crystal & case & functional & remark & result \\
\hline
the reaction Mo(CH2CHCH2)Cp(CO)2* → Mo(cyclo[CCHCHCHCH])(CH2CHCH2)(CO)2* + H* on Mo(110) precovered with 2.9 CH2CHCH2 per nm² & 1.75 nm² cell & RPBE//rev-vdW-DF2 & the layer rearranges into a higher form than its reference, and a lower one may exist; the search may have missed a lower arrangement of the layer & energy of the transition state relative to the gas-phase reactant 2.24 eV; energy of the transition state less that on the clean surface, both relative to the gas 3.29 eV \\
Zn(C$_{2}$H$_{5}$)$_{2}$* dissociation into Zn(C$_{2}$H$_{5}$)* and C$_{2}$H$_{5}$* on Cl-precovered Rh(111) (6.0 Cl/nm²) & surface cell area 1.01 nm² & r2SCAN+rVV10//rev-vdW-DF2 & the same calculation in rev-vdW-DF2 missed its lab check on clean surfaces' barriers; any barrier to entering the layer is left out; the slab's lower magnetic state isn't used & energy of the transition state relative to the gas-phase reactant -0.99 eV \\
reaction HCl* → Cl* + H* on Si-terminated tetragonal MoSi2(112) precovered with 3.2 Cl per nm² & surface cell area 1.24 nm² & r2SCAN+rVV10//rev-vdW-DF2 & the same calculation in rev-vdW-DF2 missed its lab check on clean surfaces' barriers; any barrier to entering the layer is left out & energy of the transition state relative to the gas-phase reactant 0.00 eV \\
the reaction Ru(PhEt)(chd)* → Ru(chd)* + PhEt* on Ru(0001) precovered with 5.0 O per nm² & 1.59 nm² cell, PhEt: ethylbenzene, chd: 1,3-cyclohexadiene & r2SCAN+rVV10//rev-vdW-DF2 & the same calculation in rev-vdW-DF2 missed its lab check on clean surfaces' barriers; any barrier to entering the layer is left out; DFT didn't follow the whole path; the saddle is mainly another motion than the bond's breaking & energy of the transition state relative to the gas-phase reactant -1.13 eV \\
dissociation of adsorbed CF$_{2}$O into adsorbed CFO and F on Ir(111) & - & RPBE//rev-vdW-DF2 & - & energy of the transition state relative to the gas-phase reactant 0.47 eV \\
the reaction Al(CH3CH(CH2)CH3)2(acac)* → Al(CH3CH(CH2)CH3)2* + acac* on Al/Ni-terminated NiAl(110) & acac: acetylacetonate & RPBE//rev-vdW-DF2 & only an estimate, as no saddle converged & energy of the transition state relative to the gas-phase reactant 2.21 eV \\
splitting of surface-bound SiCl$_{2}$I$_{2}$ into surface-bound SiCl$_{2}$I and one iodine adatom on the silicon/titanium-terminated (131) face of C54 TiSi$_{2}$ (a-axis shortest, c-axis longest) & - & r2SCAN+rVV10//rev-vdW-DF2 & the same calculation in rev-vdW-DF2 missed its lab check; it probably has a faster way to split & energy of the transition state relative to the gas-phase reactant -2.53 eV \\
surface reaction SiH$_{2}$Cl$_{2}$(ads) → SiH$_{2}$Cl(ads) + Cl(ads) on CoSi(100) (Co/Si termination, Co precoverage 20.5 nm⁻²) & surface cell area 1.17 nm² & optB88-vdW//rev-vdW-DF2 & the same calculation in rev-vdW-DF2 missed its lab check on clean surfaces' barriers; the saddle is mainly another motion than the bond's breaking; further bonds break past the saddle & energy of the transition state relative to the gas-phase reactant -0.64 eV \\
reaction Cu(hfac)(vtms)* → Cu(CF3C(O)CC(CF3)O)(vtms)* + H* on Al-terminated θ-CuAl2(001) precovered with 15.9 Al per nm² & 1.83 nm² cell, hfac: hexafluoroacetylacetonate, vtms: vinyltrimethylsilane, SiC5H12 & RPBE//rev-vdW-DF2 & the barrier may be far too high, as the path may not begin at the reactant's lowest pose & energy of the transition state relative to the gas-phase reactant 1.58 eV \\
SiF$_{3}$N(CH$_{3}$)$_{2}$ dissociation into N(CH$_{3}$)$_{2}$ and SiF$_{3}$ on the Si-terminated (011) surface of MnP-type RhSi (lattice axes b < a < c) & - & RPBE//rev-vdW-DF2 & - & energy of the transition state relative to the gas-phase reactant 0.59 eV \\
reaction CO2* → CO* + O* on Al-terminated RuAl(100) precovered with 16.7 O per nm² & surface cell area 1.07 nm² & optB88-vdW//rev-vdW-DF2 & the same calculation in rev-vdW-DF2 missed its lab check on clean surfaces' barriers; the layer has a lower arrangement that the search missed; the surface itself rearranges; the layer rearranges into a lower form than its reference; a reactant or product has no intact minimum & energy of the transition state relative to the gas-phase reactant -1.62 eV; energy of the transition state less that on the clean surface, both relative to the gas -0.78 eV \\